formula & symmetry & case & method & remark & result & measured \\
\hline
Lu-for-Mo substitution in a freestanding 2H-phase MoS$_2$ monolayer & - & - & r2SCAN+rVV10 + spin-orbit coupling & such values missed their lab check & (+/0) thermodynamic transition level above the valence band edge -0.19 eV; (+/0) thermodynamic transition level below the conduction band edge 1.92 eV; vacuum-referenced (+1/0) charge transition level -6.32 eV; (0/−) thermodynamic transition level above the valence band edge 0.73 eV; (0/−) thermodynamic transition level below the conduction band edge 1.00 eV; vacuum-referenced (0/-1) charge transition level -5.39 eV & - \\
Mg-for-S substitution in a freestanding 2H-phase WS$_2$ monolayer & - & - & dielectric-dependent range-separated hybrid r2SCAN & such values missed their lab check & (0/−) thermodynamic transition level above the valence band edge 2.29 eV; (0/−) thermodynamic transition level below the conduction band edge 0.63 eV; vacuum-referenced (0/-1) charge transition level -4.14 eV & - \\
single Cl adatom on a free-standing WSe$_2$ (2H) monolayer at 2% biaxial compression & - & - & r2SCAN+rVV10 & such values missed their lab check & (+/0) thermodynamic transition level above the valence band edge -0.38 eV; (+/0) thermodynamic transition level below the conduction band edge 2.15 eV; vacuum-referenced (+1/0) charge transition level -5.65 eV; (0/−) thermodynamic transition level above the valence band edge 0.56 eV; (0/−) thermodynamic transition level below the conduction band edge 1.21 eV; vacuum-referenced (0/-1) charge transition level -4.71 eV & - \\
AlIn$_3$As$_4$ & P-43m, #215 & point defect Ir$_{\mathrm{In}}$, alloy with ordered site occupancies & r2SCAN+rVV10 with HSE06 band edges & spin-orbit coupling matters here, and is left out; less sure for a partly filled d or f shell; a charge may not be stable & (2+/+) thermodynamic transition level above the valence band edge 0.23 eV; (2+/+) thermodynamic transition level below the conduction band edge 0.80 eV; (0/−) thermodynamic transition level above the valence band edge 1.00 eV; (0/−) thermodynamic transition level below the conduction band edge 0.04 eV & - \\
AlInP$_2$ & P-4m2, #115 & point defect Br$_{\mathrm{P}}$ & r2SCAN with HSE06 band edges & - & (2+/0) thermodynamic transition level above the valence band edge 1.54 eV; (2+/0) thermodynamic transition level below the conduction band edge 0.72 eV & - \\
GaAl7N8 & Cm & Re on Al's site, an ordered alloy, on the 4b site with 4 N neighbours at a mean 1.89 Å & HSE06 hybrid DFT & spin-orbit coupling matters here, and is left out; less sure for a partly filled d or f shell; the host's gap may be too narrow & (0/−) thermodynamic transition level above the valence band edge 4.33 eV; (0/−) thermodynamic transition level below the conduction band edge 0.90 eV; (−/2−) thermodynamic transition level above the valence band edge 4.89 eV; (−/2−) thermodynamic transition level below the conduction band edge 0.34 eV & - \\
diamond (C) & - & (Be$_{\mathrm{C}}$ + O$_{\mathrm{C}}$) complex, N↑ − N↓ equivalent to 1 μB at q = -1 and 0 μB at q = -2 & HSE06 hybrid DFT & - & (−/2−) thermodynamic transition level above the valence band edge 4.56 eV; (−/2−) thermodynamic transition level below the conduction band edge 0.74 eV & - \\
wurtzite AlN & - & (Ga$_{\mathrm{Al}}$ + Va$_{\mathrm{N}}$) complex, total spin moment of 1 μB in the 0 charge state and 0 μB in the -1 charge state, with a metastable structure in the 0 charge state & HISS & this method missed its lab check & (0/−) thermodynamic transition level above the valence band edge 5.08 eV; (0/−) thermodynamic transition level below the conduction band edge 1.53 eV & - \\
Al$_3$YN$_4$ & Cm, #8 & point defect Ce$_{\mathrm{Al}}$, chemically ordered alloy, 2a site, 4 N neighbors, mean bond length 1.96 Å & HSE06 hybrid DFT & less sure for a partly filled d or f shell; a charge may not be stable; the host's gap may be too narrow; not checked against measurements & (0/3−) thermodynamic transition level above the valence band edge 3.71 eV; (0/3−) thermodynamic transition level below the conduction band edge 0.02 eV & - \\
alpha-Al2O3 & R-3c & interstitial Ta, net spin 0 μB at charge +3 and 1 μB at charge +2, in a metastable form at charge +2 & DD-r2SCAN & one charge is never the lowest (negative U); it has rearranged away from the named sites & (3+/2+) thermodynamic transition level above the valence band edge 6.42 eV; (3+/2+) thermodynamic transition level below the conduction band edge 3.73 eV & - \\
Ga on Sn's site beside a vacancy of S in free-standing monolayer 1T-SnS2 & - & - & r2SCAN+rVV10 + spin-orbit coupling & such values missed their lab check & (2+/+) thermodynamic transition level above the valence band edge -0.80 eV; (2+/+) thermodynamic transition level below the conduction band edge 2.75 eV; vacuum-referenced (+2/+1) charge transition level -7.91 eV; (+/0) thermodynamic transition level above the valence band edge 1.40 eV; (+/0) thermodynamic transition level below the conduction band edge 0.55 eV; vacuum-referenced (+1/0) charge transition level -5.71 eV & - \\
zinc-blende InP & - & point defect Fe$_{\mathrm{In}}$, most stable geometry for each charge state & DD-r2SCAN & - & (0/−) thermodynamic transition level above the valence band edge 0.82 eV; d(E$_T$ − E$_V$)/dp, 0/-1 level 4 meV/GPa; linear pressure coefficient of E$_{CBM}$ − ε(0/-1) 83 meV/GPa & InP (F-43m): defect level above the valence band = 0.7 eV (for Fe, single acceptor (0/-)) \\